Simulation summary

Q: What does r²SCAN molecular dynamics give for one impact of a neutral 25 eV Ar atom on Si(111):H (one H per top Si atom) after exchange of 7.8 H per nm² for F (incident along the normal, on a line that passes 1.72 Å from F 1.6 Å above the top and 1.72 Å from Si at the top, slab at 0 K, depths below the host's highest atom, negative above it) (remark: one trajectory, not a mean)?
A: The potential energy change at 1.2 fs is -0.02 eV, the potential energy change at 7.1 fs is 0.07 eV, the potential energy change at 13 fs is 0.73 eV, the potential energy change at 19.1 fs is 2.42 eV, the potential energy change at 25.5 fs is 3.36 eV and the potential energy change at 32.4 fs is 6.71 eV.

Q: What does r²SCAN molecular dynamics give for the recoil ejection of HfF3 from the surface of reconstructed clean monoclinic HfO₂(001) after O → 2 F replacement at a density of 2.8 per nm² (kick along the outward normal to the group HfF3 as a whole with ligands that it shared with its neighbours, which has 4 Hf-O and 3 F-Hf bonds to the surface and whose Hf lies 1.60 Å below the highest atom, 1.06 nm² cell at 0 K, one trajectory after a recoil of 30.52 eV)?
A: The potential energy change at 10.26 fs is 2.48 eV, the potential energy change at 21.46 fs is 5.64 eV, the potential energy change at 33.05 fs is 7.45 eV, the potential energy change at 47.65 fs is 9.27 eV, the potential energy change at 61.62 fs is 12.12 eV and the potential energy change at 76.5 fs is 13.44 eV.

Task: estimate the r²SCAN molecular dynamics result for one impact of a neutral 25 eV Ar atom on reconstructed, unterminated β-Si₃N₄(0001) slab (incident along the normal, aimed at a point 0.1 Å from the highest Si atom, on a line that passes 0.10 Å from Si 0.6 Å below the top and 1.66 Å from N at the top, slab at 0 K, depths below the host's highest atom, negative above it) (remark: one trajectory, not a mean).
Answer: potential energy change at 56.2 fs 15.43 eV, potential energy change at 75.4 fs 14.53 eV, potential energy change at 95 fs 11.79 eV, potential energy change at 114.5 fs 7.53 eV, potential energy change at 154.8 fs 8.54 eV and potential energy change at 196.5 fs 7.14 eV

Q: What does r²SCAN molecular dynamics give for the recoil ejection of O from the surface of O/TiN(100) at a coverage of 16.8 atoms/nm² on the initially bare surface (kick along the outward normal to the O atom, which has 2 O-Ti bonds to the surface and lies 3.24 Å below the highest atom, 0.71 nm² cell at 0 K, one trajectory after a recoil of 10.56 eV)?
A: The potential energy change at 59.4 fs is 8.66 eV, the potential energy change at 74.39 fs is 8.44 eV and the potential energy change at 89.49 fs is 8.63 eV.

Task: estimate the r²SCAN molecular dynamics result for one impact of a neutral 5 eV Cl atom on non-crystalline SiO₂ having 1.4 free OH groups per nm² of surface (incident along the normal, on a line that passes 0.34 Å from O 0.6 Å below the top and 1.46 Å from Si 1.2 Å below the top, slab at 0 K, depths below the host's highest atom, negative above it) (remark: the total energy wasn't well conserved; one trajectory, not a mean; a learned potential made the glass).
Answer: potential energy change at 1.3 fs -0.07 eV, potential energy change at 13.3 fs -0.16 eV, potential energy change at 25.3 fs 0.23 eV, potential energy change at 35.8 fs 1.67 eV, potential energy change at 41.8 fs 1.56 eV and potential energy change at 71.8 fs 2.36 eV